Computed values

Task: estimate the r2SCAN+rVV10 result for the band of the bend of OH bonded to Hf and Ta (mixed with the Ta-O stretch of OH bonded to Ta; bend of OH bonded to Ta; the higher in wavenumber of 2 such; 2 modes per cell) at the reacting site after the step Ta-O-H* + HfCl4 → Ta-O-HfCl3* + HCl (earlier: TaCl5 binds at O-H and loses Cl as HCl, then H2O replaces the grafted group's Cl with OH, releasing HCl (four times)) on α-cristobalite SiO2(101) with 4.9 single silanols per nm² (1.6 nm² cell) (remark: such values missed their lab check in r2SCAN+rVV10; the product may have lower forms).
Answer: position of the band's lowest-lying mode in the harmonic approximation 786 cm^-1, position of the band's highest-lying mode in the harmonic approximation 812 cm^-1, harmonic infrared absorption frequency for surface-normal polarisation 806 cm^-1 and harmonic IR band position for light polarized parallel to the surface 789 cm^-1